DFT results

Formula, Method, Result
O-covered Pt(111) under a strain of +3%, BEEF-vdW (Quantum ESPRESSO), adsorption energy E_ads of O at 1/4 monolayer -1.33 eV; adsorption energy of oxygen on increasing the coverage from 1/4 to 1/2 ML -0.884 eV; oxygen adsorption energy for the coverage step from 1/2 to 1 ML -0.0194 eV; Δφ(θ = 1/4 ML) 0.22 eV
O-covered Be(0001) under a strain of +4.5%, BEEF-vdW (VASP), adsorption energy E_ads of O at 1/4 monolayer -4.03 eV; adsorption energy of oxygen on increasing the coverage from 1/4 to 1/2 ML -4.28 eV; oxygen adsorption energy for the coverage step from 1/2 to 1 ML -3.45 eV; Δφ(θ = 1/4 ML) 0.32 eV
oxygen on Os(0001) at +8% strain, "r2SCAN (VASP, four layers)", adsorption energy E_ads of O at 1/4 monolayer -3.32 eV; adsorption energy of oxygen on increasing the coverage from 1/4 to 1/2 ML -2.39 eV; oxygen adsorption energy for the coverage step from 1/2 to 1 ML -1.52 eV; Δφ(θ = 1/4 ML) 0.035 eV; out-of-plane O vibration frequency at 1/4 monolayer 363 cm⁻¹
O adsorbed on monolayer Mo on Pd(111) under +1.5% strain, RPA (GPAW), adsorption energy E_ads of O at 1/4 monolayer -4.17 eV; adsorption energy of oxygen on increasing the coverage from 1/4 to 1/2 ML -4.33 eV; oxygen adsorption energy for the coverage step from 1/2 to 1 ML -3.94 eV